Within PBEsol on r²SCAN+rVV10 geometries, a wurtzite AlN(0001) thin-film capacitor with its top and bottom Pt(111) electrodes shorted together (8 cation planes thick, fcc Pt strained to fit the film, abrupt single-domain model, with 1/3 N removed for each outermost cation at its top interface, at the top electrode) (remark: the same calculation in r2SCAN+rVV10 missed its lab check; an electrode reconstructed; includes any change in the interface's bonding) is found to have a Φn(P away from electrode) − Φn(P toward electrode) of 1.34 eV.
Within PBEsol with a finer k-mesh on r²SCAN+rVV10 geometries, a slab of Pca2_1 Hf0.5Zr0.5O2(111) in contact on both sides with the (111) surface of short-circuited platinum electrodes (6 cation planes thick, ordered alloy, fcc Pt strained to fit the film, abrupt single-domain model, polarization counted from cubic fluorite, with 1 O added for each outermost cation at its top interface, at the top electrode) (remark: the same calculation in r2SCAN+rVV10 missed its lab check; an electrode reconstructed; includes any change in the interface's bonding) is found to have a Φn(P away from electrode) − Φn(P toward electrode) of -0.26 eV.
a shorted metal-ferroelectric-metal structure of Pca2_1 Hf0.5Zr0.5O2(001) with N-terminated TiN(111) as top and bottom electrodes (8 cation planes thick, ordered alloy, rock-salt TiN strained to fit the film, abrupt single-domain model, polarization counted from cubic fluorite, with 1 O added for each outermost cation at its top interface, at the top electrode) was studied in PBEsol on r²SCAN+rVV10 geometries (remark: the same calculation in r2SCAN+rVV10 missed its lab check; an electrode reconstructed; sensitive to spin; includes any change in the interface's bonding), where its Φn(P away from electrode) − Φn(P toward electrode) equals 1.37 eV.
Within PBEsol with a finer k-mesh on r²SCAN+rVV10 geometries, a short-circuited IrO2(101)/ZnO(0001)/IrO2(101) capacitor with a wurtzite film and O-terminated electrodes (8 cation planes thick, rutile IrO2 strained to fit the film, abrupt single-domain model) (remark: the same calculation in r2SCAN+rVV10 missed its lab check; sensitive to spin; a band edge is near the Fermi level in r2SCAN+rVV10, so carriers may spill into the film; includes any change in the interface's bonding) is found to have a Φn(P away from electrode) − Φn(P toward electrode) of 0.59 eV.
Within TASK on r²SCAN+rVV10 geometries, a shorted capacitor of polar (Pca21) HfO2 (001) between IrAl(110) electrodes (8 cation planes thick, CsCl-type IrAl strained to fit the film, abrupt single-domain model, polarization counted from cubic fluorite) (remark: the same calculation in r2SCAN+rVV10 missed its lab check; sensitive to the k-mesh; includes any change in the interface's bonding) is found to have a Φn(P away from electrode) − Φn(P toward electrode) of -0.27 eV.
Within PBEsol on r²SCAN+rVV10 geometries, the RhAl(110)/wz-ZnO(0001)/RhAl(110) stack in short circuit (8 cation layers, CsCl-type RhAl pseudomorphic to the film, single ferroelectric domain, abrupt junctions) (remark: the same calculation in r2SCAN+rVV10 missed its lab check; the electrode is strained by up to 6.0%; carriers spilled into the film in r2SCAN+rVV10, so barriers and fields reflect a pinned band edge, not the interface; includes any change in the interface's bonding) is found to have a Φn(P away from electrode) − Φn(P toward electrode) of -1.01 eV.
Within PBEsol with a finer k-mesh on r²SCAN+rVV10 geometries, a wurtzite Al0.67Sc0.33N(0001) thin-film capacitor with its top and bottom Pt(111) electrodes shorted together (8 cation planes thick, ordered alloy with zigzag chains of the rarer cation, fcc Pt strained to fit the film, abrupt single-domain model, with Mo in place of the metal of the electrode's first plane at its top interface, at the bottom electrode) (remark: the same calculation in r2SCAN+rVV10 missed its lab check; an electrode reconstructed; includes any change in the interface's bonding) is found to have a Φn(P away from electrode) − Φn(P toward electrode) of -0.46 eV.
Within LDA on r²SCAN+rVV10 geometries, the CoAl(110)/wz-ZnO(0001)/CoAl(110) stack in short circuit (8 cation planes thick, CsCl-type CoAl strained to fit the film, single domain) (remark: the same calculation in r2SCAN+rVV10 missed its lab check; an interface reacted; carriers spilled into the film in r2SCAN+rVV10, so barriers and fields reflect a pinned band edge, not the interface; includes any change in the interface's bonding) is found to have a Φn(P away from electrode) − Φn(P toward electrode) of -0.95 eV.
Within LDA on r²SCAN+rVV10 geometries, the MoSi2(110)/wz-Al0.86B0.14N(0001)/MoSi2(110) stack in short circuit (8 cation planes thick, ordered alloy with zigzag chains of the rarer cation, tetragonal MoSi2 strained to fit the film, abrupt single-domain model) (remark: the same calculation in r2SCAN+rVV10 missed its lab check; an electrode reconstructed; includes any change in the interface's bonding) is found to have a Φn(P away from electrode) − Φn(P toward electrode) of 0.35 eV.
a shorted MFM stack of RuAl(110)/o-HfO2(001) (Pca21)/RuAl(110) (thickness 8 cation planes, CsCl-structured RuAl strained in plane to the ferroelectric, atomically sharp interfaces, monodomain, polarization with respect to the cubic fluorite phase) was studied in PBEsol with a finer k-mesh on r²SCAN+rVV10 geometries (remark: the same calculation in r2SCAN+rVV10 missed its lab check; includes any change in the interface's bonding), where its Φn(P away from electrode) − Φn(P toward electrode) equals -0.63 eV.
Within PBEsol on r²SCAN+rVV10 geometries, a shorted metal-ferroelectric-metal structure of Pca2_1 Hf0.5Zr0.5O2(001) with Ta-terminated TaN(111) as top and bottom electrodes (8 cation planes thick, ordered alloy, rock-salt TaN strained to fit the film, abrupt single-domain model, polarization counted from cubic fluorite, with 1/2 O removed and 1/2 N added for each outermost cation at its top interface, at the top electrode) (remark: the same calculation in r2SCAN+rVV10 missed its lab check; an electrode reconstructed; a band edge is near the Fermi level in r2SCAN+rVV10, so carriers may spill into the film; electrons in the film probably pin an interface's barrier; includes any change in the interface's bonding) is found to have a Φn(P away from electrode) − Φn(P toward electrode) of 0.97 eV.
Within RPBE on r²SCAN+rVV10 geometries, a wurtzite Al0.67Sc0.33N(0001) thin-film capacitor with its top and bottom Mo(110) electrodes shorted together (8 cation planes thick, ordered alloy with zigzag chains of the rarer cation, bcc Mo strained to fit the film, abrupt single-domain model, with 1/3 N removed and 1/3 O added for each outermost cation at its top interface, at the top electrode) (remark: the same calculation in r2SCAN+rVV10 missed its lab check; includes any change in the interface's bonding) is found to have a Φn(P away from electrode) − Φn(P toward electrode) of 0.18 eV.
Within r²SCAN+rVV10, a short-circuited TiN(111)/Al0.86B0.14N(0001)/TiN(111) capacitor with a wurtzite film and Ti-terminated electrodes (monodomain film with 8 cation planes, chemically ordered with the minority cation in zigzag chains, lattice mismatch taken up by straining the rocksalt TiN) (remark: this method missed its lab check; an interface reacted; includes any change in the interface's bonding) is found to have a Φn(P away from electrode) − Φn(P toward electrode) of -0.50 eV and an effective screening length of -0.016 Å.
the short-circuited WN/wz-Al0.86B0.14N/WN heterostructure (W-terminated electrodes, all layers (0001)-oriented) (8 cation layers, ordered alloy with the minority cation in zigzag chains, NiAs-structure WN electrodes strained to the film's in-plane lattice, single domain) was studied in r²SCAN+rVV10 (remark: this method missed its lab check; the electrode is strained by up to 5.5%; an interface reacted; includes any change in the interface's bonding), where its Φn(P away from electrode) − Φn(P toward electrode) equals -0.28 eV and its effective screening length equals -0.009 Å.
a shorted MFM stack of RuAl(110)/o-Hf0.5Zr0.5O2(001) (Pca21)/RuAl(110) (8 cation planes thick, ordered alloy, CsCl-type RuAl strained to fit the film, abrupt single-domain model, polarization counted from cubic fluorite, with 1/2 H added for each outermost cation at its top interface, at the bottom electrode) was studied in LDA on r²SCAN+rVV10 geometries (remark: the same calculation in r2SCAN+rVV10 missed its lab check; includes any change in the interface's bonding), where its Φn(P away from electrode) − Φn(P toward electrode) equals -0.08 eV.
Within PBEsol with a finer k-mesh on r²SCAN+rVV10 geometries, a RuAl(001)/KNbO3(001)/RuAl(001) capacitor (P4mm film, Ru-terminated electrodes) under short-circuit boundary conditions (16 cation planes thick, ending in NbO2 below and KO above, CsCl-type RuAl strained to fit the film, abrupt single-domain model, at the bottom electrode) (remark: the same calculation in r2SCAN+rVV10 missed its lab check; the electrode is strained by up to 5.8%; sensitive to the k-mesh; carriers spilled into the film in r2SCAN+rVV10, so barriers and fields reflect a pinned band edge, not the interface; includes any change in the interface's bonding) is found to have a Φn(P away from electrode) − Φn(P toward electrode) of 0.55 eV.
a shorted MFM stack of RhAl(110)/o-ZrO2(001) (Pca21)/RhAl(110) (thickness 8 cation planes, CsCl-structured RhAl strained in plane to the ferroelectric, atomically sharp interfaces, monodomain, polarization with respect to the cubic fluorite phase) was studied in PBEsol on r²SCAN+rVV10 geometries (remark: the same calculation in r2SCAN+rVV10 missed its lab check; includes any change in the interface's bonding), where its Φn(P away from electrode) − Φn(P toward electrode) equals -0.48 eV.
a wurtzite Ga0.67Sc0.33N(0001) thin-film capacitor with its top and bottom Rh(111) electrodes shorted together (thickness 8 cation planes, cation-ordered alloy (zigzag chains of the less abundant cation), fcc-Rh strained in plane to the ferroelectric, atomically sharp interfaces, monodomain) was studied in PBEsol with a finer k-mesh on r²SCAN+rVV10 geometries (remark: the same calculation in r2SCAN+rVV10 missed its lab check; includes any change in the interface's bonding), where its Φn(P away from electrode) − Φn(P toward electrode) equals -0.28 eV.
Within r²SCAN+rVV10, a polar Pca2_1 HfO2(001) slab between the (0001) faces of two rhenium electrodes shorted together (8-cation-plane film, Re (hcp) strained to match, abrupt contacts, single-domain state, P vs. cubic fluorite) (remark: this method missed its lab check; the electrode is strained by up to 5.3%; includes any change in the interface's bonding) is found to have a Φn(P away from electrode) − Φn(P toward electrode) of -1.35 eV and an effective screening length of -0.087 Å.
a polar Pca2_1 Hf0.5Zr0.5O2(001) slab between the (110) faces of two molybdenum electrodes shorted together (8 cation planes thick, ordered alloy, bcc Mo strained to fit the film, abrupt single-domain model, polarization counted from cubic fluorite, with Zr in place of all the outermost cations at its top interface, at the bottom electrode) was studied in TASK on r²SCAN+rVV10 geometries (remark: the same calculation in r2SCAN+rVV10 missed its lab check; includes any change in the interface's bonding), where its Φn(P away from electrode) − Φn(P toward electrode) equals 0.17 eV.
a shorted ferroelectric capacitor of (001)-oriented Hf0.5Zr0.5O2 (space group Pca2_1) with LaO-terminated LaNiO3(001) electrodes (8 cation planes thick, ordered alloy, cubic perovskite LaNiO3 strained to fit the film, abrupt single-domain model, polarization counted from cubic fluorite) was studied in r²SCAN+rVV10 (remark: this method missed its lab check; the electrode is strained by up to 6.2%; an electrode reconstructed; includes any change in the interface's bonding), where its Φn(P away from electrode) − Φn(P toward electrode) equals 0.37 eV and its effective screening length equals 0.032 Å.
Within PBEsol with a finer k-mesh on r²SCAN+rVV10 geometries, a shorted capacitor of wurtzite ZnO (0001) between V-ended VN(111) electrodes (8 cation planes thick, rock-salt VN strained to fit the film, single domain) (remark: the same calculation in r2SCAN+rVV10 missed its lab check; an electrode reconstructed; an interface reacted; carriers spilled into the film in r2SCAN+rVV10, so barriers and fields reflect a pinned band edge, not the interface; includes any change in the interface's bonding) is found to have a Φn(P away from electrode) − Φn(P toward electrode) of -0.96 eV.
a polar Pca2_1 Hf0.5Zr0.5O2(001) slab between the (110) faces of two vanadium electrodes shorted together (thickness 8 cation planes, chemically ordered alloy, bcc-V strained in plane to the ferroelectric, atomically sharp interfaces, monodomain, polarization with respect to the cubic fluorite phase) was studied in PBEsol on r²SCAN+rVV10 geometries (remark: the same calculation in r2SCAN+rVV10 missed its lab check; includes any change in the interface's bonding), where its Φn(P away from electrode) − Φn(P toward electrode) equals 0.36 eV.
a tetragonal PbZr0.5Ti0.5O3(001) thin film (space group P4mm) with vanadium (001) top and bottom electrodes shorted together (16 cation planes thick, ending in (Zr,Ti)O2 below and PbO above, ordered alloy, bcc V strained to fit the film, single domain, at the bottom electrode) was studied in PBEsol on r²SCAN+rVV10 geometries (remark: the same calculation in r2SCAN+rVV10 missed its lab check; the electrode is strained by up to 5.3%; a band edge is near the Fermi level in r2SCAN+rVV10, so carriers may spill into the film; an interface reacted; carriers spilled into the film in r2SCAN+rVV10, so barriers and fields reflect a pinned band edge, not the interface; includes any change in the interface's bonding), where its Φn(P away from electrode) − Φn(P toward electrode) equals 0.38 eV.